Q: What does LDA on r2SCAN+rVV10 geometries give for an m-HfO2 (001) slab in vacuum (P21/c, 6 cation layers) (2×1 cell, bare, doped with 1 Ti for Hf per 53 Å² cell, dopants in the outermost cation layer) (remark: the same calculation in r2SCAN+rVV10 missed its lab check; includes a lasting rearrangement of the host)?
A: The segregation energy relative to the slab center (negative = favorable) is -1.003 eV per Ti.